First-principles data

intermetallic V₆ReOs [P4/mmm, no. 123] | DFT (r2SCAN) | unscreened plasma energy of free electrons 6.37 eV | lowest plasmon 11.03 eV | sunlight absorbed by an opaque piece 37 % | daylight through a 10 nm film 17 % | width of hyperbolic range 0.00 eV | mean interband ε2 from 800 to 2500 nm 36